Computed values

When monoclinic NaUI₄Br₂ (C2, no. 5) is calculated with r2SCAN+U, the total magnetic moment per atom is 0.00 Bohr magnetons per atom.
When Cr3NiB3 (Cmcm) is calculated with r2SCAN meta-GGA, the 3d-projected electron count per Cr site in the occupied bands is 5.1, the occupied Cr 3d band center relative to the Fermi level is -2.79 eV, the 3d-projected electron count per Ni site in the occupied bands is 8.7, the occupied Ni 3d band center relative to the Fermi level is -3.15 eV, the 2p-projected electron count per B site in the occupied bands is 2.6 and the occupied B 2p band center relative to the Fermi level is -5.10 eV.
We ran HSE06 hybrid DFT on K2NaTaTe4 (I-42m) and found that its calculated minimum direct energy gap is 1.71 eV, its calculated band gap including spin-orbit coupling is 1.54 eV and its calculated minimum direct band gap with spin-orbit coupling is 1.54 eV.
When LaWON2 (P21/c) is calculated with HSE06 hybrid DFT, the calculated band gap including spin-orbit coupling is 0.00 eV.
When orthorhombic IrCuAl₂ (Cmme, no. 67) is calculated with r2SCAN meta-GGA, the C11 is 366 GPa, the C12 is 109 GPa, the C13 is 113 GPa, the C22 is 359 GPa, the C23 is 111 GPa and the C33 is 343 GPa.
We ran r2SCAN meta-GGA on orthorhombic Y₂Ni₂Ag₃ (Cmmm, no. 65) and found that its avg. Bader charge (Y) is 1.64 e, its avg. Bader charge (Ni) is -1.01 e and its avg. Bader charge (Ag) is -0.42 e.
We ran r2SCAN+rVV10 on C12H10CdN2O8 (P2/c) and found that its energy spacing of the two uppermost valence bands is 0.00 eV.
When triclinic C₁₃H₁₃Cl₃N₂OPt (P-1, no. 2) is calculated with r2SCAN+rVV10, the shortest H–C bond length is 1.08 angstrom, the shortest C–O bond length is 1.23 angstrom, the shortest N–C bond length is 1.33 angstrom, the shortest N–Pt bond length is 2.03 angstrom and the shortest Pt–Cl bond length is 2.32 angstrom.
We ran r2SCAN meta-GGA on tetragonal Ca₂Ir₃CuGe₄ (P-4m2, no. 115) and found that its N(EF) with SOC is 0.51 per eV per atom.
When triclinic C₂₀H₁₄S₂ (P-1, no. 2) is calculated with r2SCAN + SOC, the magnitude of the valence-band spin splitting is 0.00 meV, the VB spin-splitting coefficient α is 0.00 eV Å, the conduction-electron spin splitting is 0.00 meV and the SOC-induced spin-splitting parameter α (conduction band) is 0.00 eV Å.
We ran r2SCAN meta-GGA on monoclinic Ca₂NbN₃ (C2/c, no. 15) and found that its G-modulus is 53.7 GPa, its tensile modulus is 141 GPa, its transverse contraction ratio is 0.31, its crystal density is 3.87 g/cc, its bulk modulus under hydrostatic loading is 124 GPa and its elastic anisotropy index Aᵁ is 3.4.
When La2(SeO4)3 (R-3c) is calculated with r2SCAN meta-GGA, the average volume of lanthanum atoms by Bader partitioning is 19.7 Å^3, the average volume of selenium atoms by Bader partitioning is 8.4 Å^3 and the average volume of oxygen atoms by Bader partitioning is 19.2 Å^3.
When tetragonal BaLa₂CdO₅ (I4/mcm, no. 140) is calculated with r2SCAN meta-GGA, the electric field gradient Vzz at Ba is -7.23 ×10²¹ V/m², the electric field gradient asymmetry η at the barium nucleus is 0.00, the absolute value of the nuclear quadrupole coupling constant of barium is 41.3 MHz, the highest Ba NQR frequency is 20.6 MHz, the electric field gradient Vzz at La is -5.78 ×10²¹ V/m² and the electric field gradient asymmetry η at the lanthanum nucleus is 0.84.
When BaAgAuBi2 (P21/m) is calculated with r2SCAN+rVV10, the avg. Bader charge (Ba) is 1.32 e, the avg. Bader charge (Ag) is -0.38 e, the avg. Bader charge (Au) is -0.63 e and the avg. Bader charge (Bi) is -0.15 e.
When orthorhombic Y₄Si₇ (Pmm2, no. 25) is calculated with r2SCAN meta-GGA, the yttrium 4d density of states at the Fermi energy per eV per yttrium atom is 0.49 and the silicon 3p density of states at the Fermi energy per eV per silicon atom is 0.19.
We ran r2SCAN meta-GGA on cubic Ni₂Pd (Fd-3m, no. 227) and found that its 3d-projected electron count per Ni site in the occupied bands is 8.8, its occupied Ni 3d band center relative to the Fermi level is -2.01 eV, its 4d-projected electron count per Pd site in the occupied bands is 9.3 and its occupied Pd 4d band center relative to the Fermi level is -2.82 eV.
When tetragonal Eu₅Sn₃H (I4/mcm, no. 140) is calculated with r2SCAN meta-GGA, the enthalpy of formation is -0.78 eV atom⁻¹.
We ran r2SCAN meta-GGA on cubic PtGaAl (F-43m, no. 216) and found that its N(EF) with SOC is 0.37 per eV per atom.
We ran r2SCAN+rVV10 on rhombohedral SrCaAg₂I₆ (R-3, no. 148) and found that its mean atomic volume is 39.6 Å³ per atom.
When hexagonal CaLaTe₂ (P6₃/mmc, no. 194) is calculated with r2SCAN+rVV10, the real relative permittivity (n² − k²) at 633 nm is 5.3 and the imaginary permittivity ε″ at 633 nm is 1.9.
We ran r2SCAN meta-GGA on tetragonal La₂Pd₄SnSi₃ (P-4m2, no. 115) and found that its lanthanum 5d density of states at the Fermi energy per eV per lanthanum atom is 0.82, its lanthanum 4f density of states at the Fermi energy per eV per lanthanum atom is 0.096, its palladium 4d density of states at the Fermi energy per eV per palladium atom is 0.30, its tin 5s density of states at the Fermi energy per eV per tin atom is 0.078, its tin 5p density of states at the Fermi energy per eV per tin atom is 0.33 and its silicon 3p density of states at the Fermi energy per eV per silicon atom is 0.54.
We ran r2SCAN meta-GGA on monoclinic Hf₂RhGa₂ (C2/m, no. 12) and found that its avg. Bader charge (Hf) is 1.55 e, its avg. Bader charge (Rh) is -1.54 e and its avg. Bader charge (Ga) is -0.78 e.
We ran r2SCAN meta-GGA on monoclinic La₂RuGa (P2₁/m, no. 11) and found that its lanthanum 5d density of states at the Fermi energy per eV per lanthanum atom is 0.71, its lanthanum 4f density of states at the Fermi energy per eV per lanthanum atom is 0.085, its ruthenium 4d density of states at the Fermi energy per eV per ruthenium atom is 0.51, its gallium 4s density of states at the Fermi energy per eV per gallium atom is 0.064 and its gallium 4p density of states at the Fermi energy per eV per gallium atom is 0.57.
We ran r2SCAN meta-GGA on orthorhombic ZrTiIr (Imma, no. 74) and found that its G-modulus is 82.8 GPa, its tensile modulus is 216 GPa, its transverse contraction ratio is 0.31, its crystal density is 10.5 g/cc, its bulk modulus under hydrostatic loading is 182 GPa and its elastic anisotropy index Aᵁ is 0.50.